Computed values

At the r²SCAN ΔSCF on r²SCAN+rVV10 geometries level, a surface Co atom (bonded to 7 Si, and to P of the adsorbate; 0.4 Å below the adsorbate-free surface's top heavy atom) beside intact adsorbed PH3 on clean CoSi2(111) surface with Si–Co–Si trilayer termination (coverage = 0.91/nm2) (remark: its lab check passed, but had no case like this) shows a core-level Co 2p3/2 binding-energy shift (relative to the substrate's own line) of 0.06 eV, an initial-state part of the Co 2p3/2 shift (relative to the substrate's own line) of 0.19 eV and a final-state (screening) part of the Co 2p3/2 shift (relative to the substrate's own line) of -0.13 eV. At the RPBE ΔSCF on r²SCAN+rVV10 geometries level, a surface Co atom (bonded to 9 Co, and to Cl of the adsorbate; level with the adsorbate-free surface's top heavy atom; one of 2 alike) beside reacted ClF3 (split into Cl (on Co) and 3 × F (on Co)) on clean Co(0001) (coverage = 1.19/nm2) (remark: its lab check passed, but had no case like this; other products may be lower; about the mean of a spin-split line) shows a core-level Co 2p3/2 binding-energy shift (relative to the substrate's own line) of -0.26 eV.